Computed values

(11-20)-cut slab of B4 (wurtzite, P63mc) ZnO with 10 cationic layers and vacuum on both sides, with 1 NH in place of 1 O per face in a 29 Å² surface unit cell by one-shot HSE06 on r2SCAN+rVV10 orbitals and geometries (remark: this method missed its lab check; sensitive to the arrangement of H; the k-mesh can miss a band edge) => ionisation energy (from the bulk band edge, mean of both faces) 6.47 eV
substrate-free cubic CeO<sub>2</sub> film (Fm-3m fluorite phase, (100) orientation, 6 cation layers), with 1 adsorbed NH<sub>3</sub> per face in a 29 Å² surface unit cell by HSE06 on r2SCAN+rVV10 geometries (remark: this method missed its lab check; sensitive to the arrangement of H; the k-mesh can miss a band edge) => ionisation energy (from the bulk band edge, mean of both faces) 7.13 eV
V_O near the a-HfO<sub>2</sub>/a-InGaZn<sub>4</sub>O<sub>7</sub> interface, 1.8 Å into the amorphous HfO2 from interface 2, total charge +2, reaction: H in the O vacancy + H on a nearby anion → the vacancy + H2 by DFT-r2SCAN (remark: one path at one site in one model; the products have a lower arrangement; not checked against measurements) => reverse barrier 0.64 eV, reaction energy (final less initial state) 0.34 eV
m-HfO<sub>2</sub> (010) slab in vacuum (P21/c, 6 cation layers), 2 added O (peroxo) per side per 26 Å² cell by HSE06 on r2SCAN+rVV10 geometries (remark: not checked against measurements) => surface energy (mean of both faces, relative to the crystal and free O2 at 0 K) 1.7 J/m², energy relative to the bulk monoclinic (P21/c) phase and free O2 at 0 K 477.4 meV per cation, energy change from the bare film (per O added as a peroxide, taking up O2, negative if favorable) 0.256 eV, magnitude of the difference between its faces' vacuum levels 0.01 eV, change in ionisation energy from the bare film (from the bulk band edge, mean of both faces) -0.07 eV
isolated Zn⁰–Ta⁰ atom pair, most stable electronic state found, E = 0 for the dissociated atoms by scalar-relativistic r2SCAN (remark: not checked against measurements; lacks spin-orbit coupling, which matters here) => interaction energy (1.6 Å apart) 11.38 eV, interaction energy (1.8 Å apart) 4.762 eV, interaction energy (2 Å apart) 1.673 eV, interaction energy (2.2 Å apart) 0.172 eV, interaction energy (2.4 Å apart) -0.432 eV, interaction energy (2.6 Å apart) -0.581 eV
elementary step W(CO)* + * → W* + CO* on W(110) by optB88-vdW//rev-vdW-DF2 (remark: the same calculation in rev-vdW-DF2 missed its lab check) => activation barrier from the adsorbed reactant 0.10 eV
dissociation of gaseous Ti(NH<sub>2</sub>)<sub>4</sub>⁻ into Ti(NH<sub>2</sub>)<sub>3</sub>⁻ and NH<sub>2</sub> by ωB97M-V//ωB97X-D3(BJ) (remark: not checked against measurements; a ground state's spin is unsure; spin-contaminated) => dissociation energy at 0 K 3.96 eV
free-standing (100) slab of tetragonal (P42/nmc) Hf<sub>0.5</sub>Zr<sub>0.5</sub>O<sub>2</sub> with 8 cation layers, orientation given for a 3.6 Å × 3.6 Å × 5.2 Å cell, alternating hafnium and zirconium planes, biaxial strain ε = -1.5%, bare surfaces by r2SCAN+rVV10 (remark: this method missed its lab check; the film left that phase as it relaxed, and what it became depends on the search) => change from the bulk in the spacing between cation layers 1 and 2 (counted from the surface, mean of both faces) -32.9 %, change from the bulk in the spacing between cation layers 2 and 3 (counted from the surface, mean of both faces) 35.8 %, change from the bulk in the spacing between cation layers 3 and 4 (counted from the surface, mean of both faces) -24.4 %, change from the bulk in the spacing between cation layers 4 and 5 (counted from the surface, mean of both faces) 29.5 %